Computed values

tetragonal zircon bismuth vanadate, share: 15; HSE06 with 15% exact exchange; HSE06 bandgap (15% HF exchange) 3.27 eV